Simulation summary

## hexagonal InN, interstitial Ru
r²SCAN with HSE06 band edges + a hydrogenic model with r²SCAN's band mass results
remark: an unsure finite-size correction; a lower state may be missing; less sure for a partly filled d or f shell; this method missed its lab check
(2+/1+) CTL above the VBM: 0.66 eV
(2+/1+) CTL below the CBM: 0.02 eV
(1+/0) CTL above the VBM: 0.67 eV
donor ionization energy (1+/0): 0.01 eV

## tetragonal La7Ni16 (I-42m), after r2SCAN structural relaxation
r²SCAN results
G/A (ballistic) across (001): 0.230 ×10¹⁵ S/m²
G/A (ballistic) across (100): 0.220 ×10¹⁵ S/m²
G/A (ballistic) across (110): 0.225 ×10¹⁵ S/m²
G/A (ballistic) across (101): 0.229 ×10¹⁵ S/m²
G/A (ballistic) across (111): 0.230 ×10¹⁵ S/m²

## SiO2/Al0.25Ga0.75N structure with polar interfaces, Ga atom (bonded to 1 H at 1.53 Å and 3 N at 1.97 to 1.99 Å; 0.7 Å into the Al0.25Ga0.75N from the interface at the metal face (0001) of Al0.25Ga0.75N) in a stack
HSE06 ΔSCF results
remark: atoms' shifts narrowly missed their lab check; one small model of the interface
Ga 2p XPS peak shift toward higher binding energy from the average position inside the Al0.25Ga0.75N: -0.43 eV

## non-crystalline Ga-Zn oxide of metal composition Ga:Zn = 5:1, O atom (neighbours Ga at 1.84 Å (which has 4 O), Ga at 1.91 Å (3 O), Ga at 1.96 Å (5 O); 3.35 Å from the defect) at an O vacancy holding one H (charge -1; as H on metal; the missing O was bonded to 3 Ga; nearest metals Ga at 1.6 Å, Ga at 1.8 Å, Ga at 2.1 Å, Ga at 3.4 Å and Ga at 3.4 Å)
r²SCAN results
remark: such values missed their lab check; a learned potential made the glass; metals trap two of the electrons, and in HSE06 such forms are almost never as stable as charge +1
¹⁷O quadrupolar coupling constant C_Q: 5.14 MHz
EFG tensor asymmetry: 0.32